First-principles data

With r²SCAN-D4//PBE0-D3(BJ), we obtain for the gas-phase reaction Rh(EtCp)(cod) → Rh(CH3)(cod) + cyclo[C(CH2)CHCHCHCH] (cod: 1,5-cyclooctadiene) (remark: the same calculation in ωB97M-V missed its lab check on main-group barriers; the saddle lies below the separated products; a bond opens before this saddle, over an unknown barrier) a ΔH‡_298 (single step) of 259.7 kJ mol⁻¹. With scalar-relativistic r²SCAN, we obtain for the isolated neutral He–Hg diatomic system (spin treatment: unrestricted, state: lowest found) a number of spin-up minus spin-down electrons with the atoms 0.8 Å apart of 0.00, a number of spin-up minus spin-down electrons with the atoms 0.9 Å apart of 0.00, a number of spin-up minus spin-down electrons with the atoms 1 Å apart of 0.00, a number of spin-up minus spin-down electrons with the atoms 1.1 Å apart of 0.00, a number of spin-up minus spin-down electrons with the atoms 1.2 Å apart of 0.00 and a number of spin-up minus spin-down electrons with the atoms 1.3 Å apart of 0.00. Calculations on the reaction AsH3 → AsH2* + H* (with the H going to the surface's O) on non-crystalline HfO$_{2}$ with 6.7 surface OH groups per square nanometer (A = 1.19 nm² per cell) with ωB97M-V//r²SCAN+rVV10 (remark: not checked against measurements; one patch of a glass that a learned potential made; other bonds change too) yield an energy of the adsorbed products relative to the separated reactants of 0.15 eV. With HSE06, we obtain for vacancy–substitutional complex V_S–Cr_W in a freestanding 2H-WS$_{2}$ sheet (remark: the spin is unsure; may be a broken-symmetry spin state; such sites, shapes and spins missed their lab check) a total spin magnetisation (q = +1) of 1 Bohr magnetons. With ωB97M-V//r²SCAN+rVV10, we obtain for the reaction O-Hf(NEtMe)3* + MeNH2 → O-Hf(NHMe)(NEtMe)2* + HNEtMe (co-reactant's ligand exchange; following O-H* + Hf(NEtMe)4 → O-Hf(NEtMe)3* + HNEtMe; the grafted Hf is bonded to one O and one OH of the surface) on α-cristobalite SiO$_{2}$(101) surface with a single-silanol density of 4.9 nm⁻² (A = 1.63 nm² per surface cell) (remark: not checked against measurements; other bonds change too) a reaction energy after desorption of the gaseous product, relative to the separated reactants of -1.20 eV and a pre-desorption reaction energy, from separated reactants to adsorbed products of -0.74 eV. Calculations on Pt at a substitutional site ($\mathrm{Pt_{Si}}$) in diamond cubic Si (Fd$\bar{3}$m) (charge +1, spin 1/2, about C3v symmetry, nucleus: Pt with 4 Si at 2.36 to 2.37 Å, part of the defect, 2.37 Å from the atom with the most spin) with DD-PBE0 on HSE06 geometries (remark: transition-metal guests' couplings missed their lab check; much of the isotropic part may be the PAW potential's error; the orbital term is left out, and may be large) yield an average of the three principal values of the ¹⁹⁵Pt hyperfine tensor of -165 MHz. Calculations on Zr5AgPb3 (P63/mcm) (r2SCAN structure) with r²SCAN with spin–orbit coupling + Boltzmann transport with a constant mean free path (remark: the same calculation in r2SCAN missed its lab check; the mean Hall coefficient's sign depends on the scattering that is assumed; so anisotropic that a polycrystal's value can lie far from the mean) yield an ordinary low-field Hall coefficient R$_{H}$ for B ∥ a at 295 K (negative for electrons) of -1.23 ×10⁻¹⁰ m³/C, a low-field ordinary Hall coeff. (295 K, B ∥ c, n-type negative) of 4.87 ×10⁻¹⁰ m³/C and an ordinary Hall coefficient R$_{0}$ in the weak-field limit at 295 K, averaged over directions (negative for electron-like carriers) of 0.805 ×10⁻¹⁰ m³/C. Calculations on an O$_{2}$ molecule at an interstitial site in amorphous InGaZnO with an In:Ga:Zn ratio of 4:2:3 (at a site next to a void, relaxing in charge state 0 to triplet O$_{2}$ with one O not bonded to any metal and the other bonded to In at 2.59 Å, Fermi level at the CBM, relative to O$_{2}$ gas) with r2SCAN (remark: a learned potential made the glass; not checked against measurements, and a related check on crystals missed; without dispersion; one site in one model; includes a lasting rearrangement of the glass) yield an E$_{f}$ (q = -1) of 0.02 eV. With r²SCAN with spin–orbit coupling, we obtain for IrGe4 (P3121) (r2SCAN structure) a v$_{F}$ (Fermi-surface average) of 3.56 ×10⁵ m/s. With LDA on r²SCAN+rVV10 geometries, we obtain for a freestanding Hf$_{0.5}$Zr$_{0.5}$O$_{2}$ membrane with (001) faces and 6 cation layers, derived from the tetragonal P42/nmc polymorph (Miller indices referred to a 3.6 × 3.6 × 5.2 Å cell, alternating Hf and Zr planes, 1 O each replaced by 2 F per surface per 26 Å² cell) (remark: not checked against measurements) a ΔE$_{bulk}$ of the parent phase relative to the m-phase (P21/c) of 84.5 meV per cation. Calculations on Pca2₁ HfO$_{2}$ with 9.38% Zn on cation sites, compensated by vacancies on 4.69% of O sites (stress-free, Hf$_{29}$Zn$_{3}$O$_{61}$ SQS supercell, one configuration) with r2SCAN (remark: not checked against measurements) yield a direction-averaged optical permittivity of 4.61. Calculations on an isolated pair of neutral Ti and Co atoms (lowest electronic state found, spin-unrestricted) with scalar-relativistic r²SCAN yield an expectation value of the S² operator with the atoms 1.1 Å apart of 0.77, an expectation value of the S² operator with the atoms 1.2 Å apart of 0.76, an expectation value of the S² operator with the atoms 1.3 Å apart of 0.76, an expectation value of the S² operator with the atoms 1.4 Å apart of 0.76, an expectation value of the S² operator with the atoms 1.5 Å apart of 0.77 and an expectation value of the S² operator with the atoms 1.6 Å apart of 0.78. Calculations on the Σ7 (321)[-111] symmetric tilt grain boundary in fcc Cu with PBEsol + Landauer transport (remark: the same calculation in r2SCAN missed its lab check) yield an areal resistance of 0.157 fΩ m², an average reflection probability R of 15.2 % and a conductance per area from the Landauer formula of 0.9711 ×10¹⁵ S/m². With r²SCAN+rVV10, we obtain for a Pca2_1 ZrO$_{2}$ (111) slab in vacuum (5 cation layers) (polar axis: c, adsorbed HCl: 3 per face, cell area: 46 Å²) (remark: not checked against measurements; it may have no barrier to the lower form; only metastable) a ⟨M–O⟩ bond length of 3-coordinated O at the positive polar (P⁺) termination of 2.12 Å, an average net atomic charge (Bader) of oxygen with 3 cation neighbors at the polarization's positive face of -1.31 e, a ⟨M–O⟩ bond length of 4-coordinated O at the positive polar (P⁺) termination of 2.20 Å, an average net atomic charge (Bader) of oxygen with 4 cation neighbors at the polarization's positive face of -1.35 e, an average cation–OH bond length for 3-fold coordinated OH on the positive polar surface of 2.32 Å and an average Bader charge of OH coordinated to 3 cations on the positively polarized surface of -0.70 e. Calculations on V_RhV_Si in Rh$_{2}$Si (Pnma) with r2SCAN (remark: this method missed its lab check on diffusion in compounds) yield a defect formation energy (effective), E$_{f}$^eff, for the on-stoichiometry crystal at 300 °C of 2.72 eV. Calculations on hcp Ru (11$\bar{2}$2)[1$\bar{1}$00] symmetric tilt grain boundary containing Mn (solute at its minimum-energy site, area per solute 0.95 nm²) with r2SCAN yield a shortest Mn-Ru distance from the solute of 2.62 Å, a Bader charge of solute Mn of 0.72 e, a local magnetic moment of the Mn solute from Hirshfeld analysis of 3.36 Bohr magnetons and a Voronoi volume of the Mn solute of 14.4 Å³.